Computed values

When the reaction O-H* + GaMe3 → O-GaMe2* + CH4 (GaMe3 = trimethylgallium) at a full inhibitor layer of (dimethylamino)trimethylsilane (bound by SiMe3(NMe2) + H* → SiC3H9* + C2H7N; 2.5 per nm²) on a-HfO2 with a surface OH coverage of 6.7 per nm² (surface cell area 1.19 nm², p = 10 Pa) is calculated with transition-state theory on r²SCAN+rVV10 (remark: not checked against measurements; one patch of a glass that a learned potential made; with estimated vibrations), the log10 of net reaction events per site per second at 150 °C, disregarding competing reactions is -0.8, the log10 of net reaction events per site per second at 250 °C, disregarding competing reactions is -1.3 and the log10 of net reaction events per site per second at 350 °C, disregarding competing reactions is -1.6.